| crystal | space group | method | remark | bulk modulus B [GPa] | measured |
|---|---|---|---|---|---|
| tetragonal MgScTi2N | P4/mmm | PBEsol | - | 130 | - |
| rhombohedral Ga2Al3N5 | R3m | MACE-MPA-0 (machine-learned potential) | - | 179 | - |
| tetragonal ScIn4N5 | I-4m2 | MACE-MPA-0 (machine-learned potential) | - | 110 | - |
| Cd3MgTe4 | P-4m2 | PBEsol | - | 40 | - |
| rhombohedral ScAuTe2 | R3m | MACE-MPA-0 (machine-learned potential) | - | 50 | - |
| BaLa2O2 | I4/mmm | BLYP | doubtful: it relaxed to a cell whose proportions differ from the given one's by over 8% | 25 | - |
| Y2Sc3N5 | C2/m | PBEsol | - | 187 | - |
| trigonal HgAsP | P3m1 | PET-OMAD-S (machine-learned potential) | - | 20 | - |
| monoclinic CuAl2S3Br | Cm | PBEsol | - | 47 | - |
| cubic PtNiAl2 | Fm-3m | r2SCAN | - | 194 | - |
| RbZnP | P4/nmm | PBEsol | - | 23 | - |
| CsCl-type CsI | Pm-3m | PBEsol | - | 13 | bulk modulus 12.2 GPa |
| tetragonal YOs2Si2 | I4/mmm | PBEsol | - | 184 | - |
| tetragonal MgLiAgTiSe4 | I-4 | PET-MAD-S 1.6 (machine-learned potential) | - | 40 | - |
| cubic TaMoW2 | Fm-3m | HSE06 | - | 286 | - |
| rhombohedral Ni3AgAu2In6 | R-3 | PBEsol | - | 97 | - |
| Y6InBiO2 | Fm-3m | PBEsol | - | 86 | - |
| orthorhombic Au2InGaO4 | Pmma | PBEsol | - | 150 | - |
| cubic Zn4SiGeO8 | F-43m | PBEsol | - | 194 | - |
| trigonal Y2ZrRh3 | P-3m1 | PET-OMat-S (machine-learned potential) | - | 121 | - |
| rhombohedral Lu2YBiO6 | R3 | PBEsol | - | 139 | - |
| TiRhSn | P63/mmc | HSE06 | - | 172 | - |
| monoclinic SnTi2Te6 | C2/m | rVV10 | - | 30 | - |
| hexagonal TiPdS2 | P-6m2 | PET-OMat-S (machine-learned potential) | - | 80 | - |